DFT results

PET-OMat-S (machine-learned potential) gives MnPb2Se2Te (P3m1, trigonal) a volume of 28.2 Å3/atom.